Computed values

| Crystal | Space group | Method | Remark | EFS(CH4 dissociation, adjacent fragments, r²SCAN) [eV] |
|---|---|---|---|---|
| Co2Ni8Ge (112) surface | C2/m, #12 | r2SCAN | on (112), nearest to Co and Ni | -0.24 |